1. Ga3PdRh2Sc3 (No. 157), neutral Ga-on-Rh antisite defect, 27-atom host supercell, chemical potentials taken from the elemental phases: PET-OMat-S (machine-learned potential) formation energy E_f 0.42 eV
2. (110) NiFe8 surface (No. 139), film 11.9 angstroms in thickness: PBEsol+DMFT largest long-lived d-shell local moment in the paramagnetic state 2.526 μB, largest unscreened (instantaneous) d-shell local moment 2.748 μB